Simulation summary

tetragonal Ba2CaWO6 in I4/m, La_Ca center, in the growth regime where the defect forms most readily by r2SCAN with HSE06 band edges (remark: further charges may be stable) => formation energy with Fermi level at valence band top (charge 0) 0.63 eV
orthorhombic ScInTe3 in Cmc21, In_i center, in the growth regime where the defect forms most readily by r2SCAN+rVV10 with HSE06 band edges (remark: further charges may be stable) => formation energy with Fermi level at valence band top (charge +3) 0.66 eV
triclinic Cu2WO4 in P-1, Fe_Cu center, 2i site at (0.22, 0.7, 0.4), under the growth conditions most favorable for the defect by r2SCAN with HSE06 band edges => formation energy with Fermi level at valence band top (charge +1) 0.49 eV
YCuOSe in P4/nmm, V on Cu's site, in the growth that favours it most by r2SCAN with HSE06 band edges => formation energy with Fermi level at valence band top (charge +4) 1.46 eV, formation energy with Fermi level at valence band top (charge +2) 1.18 eV
orthorhombic Na2PdO2 in Immm, Ca_Na center, in the growth regime where the defect forms most readily by r2SCAN with HSE06 band edges (remark: further charges may be stable) => formation energy with Fermi level at valence band top (charge +1) -0.13 eV
trigonal ScTiSbO6 in P-31c, Ti_Sb center, in the growth regime where the defect forms most readily by r2SCAN with HSE06 band edges => formation energy with Fermi level at valence band top (charge 0) 1.36 eV, formation energy with Fermi level at valence band top (charge -1) 2.23 eV
monoclinic Sr2InTaO6 in P21/c, V_Ta center, in the growth regime where the defect forms most readily by r2SCAN with HSE06 band edges => formation energy with Fermi level at valence band top (charge +3) 2.61 eV, formation energy with Fermi level at valence band top (charge +2) 3.70 eV, formation energy with Fermi level at valence band top (charge 0) 7.25 eV, formation energy with Fermi level at valence band top (charge -1) 9.00 eV, formation energy with Fermi level at valence band top (charge -2) 11.46 eV
rock salt BaSe in Fm-3m, N_Se center, in the growth regime where the defect forms most readily by r2SCAN+rVV10 with HSE06 band edges => formation energy with Fermi level at valence band top (charge +3) 0.32 eV